{"compound": "Hf(NMe2)4 adsorbed on hydroxylated MgO(111), with 13.1 bridging OH per nm²", "system": "adsorbed without dissociation, 1.09/nm²", "method": "rev-vdW-DF2//r2SCAN+rVV10", "remark": "not checked against measurements", "adsorption energy E_ads (negative = exothermic) [eV]": -0.82}